Simulation summary

crystal & symmetry & system & theory & remark & ⁹¹Zr dipolar hyperfine term T (A∥ = a$_{iso}$ + 2T) [MHz] \\
\hline
monoclinic ZrO2 & P21/c & C on O's site, charge +1, spin 1/2, on the O site with 3 Zr at a mean 2.09 Å, about C1 symmetry, nucleus: Zr with 7 O at 2.04 to 2.31 Å, 3.22 Å from the atom with the most spin & DD-PBE0 on HSE06 geometries & this charge is never the stable one; the isotropic part lacks core polarization & -1.69 \\
HfZrO4 & Pc & interstitial N, polar orthorhombic phase, Hf and Zr in alternate (001) planes, charge -2, spin 1/2, about C1 symmetry, nucleus: Zr with 7 O at 2.08 to 2.49 Å and 1 N at 2.27 Å, 2.27 Å from the atom with the most spin & HSE06 & this charge is never the stable one; the isotropic part lacks core polarization & -1.83 \\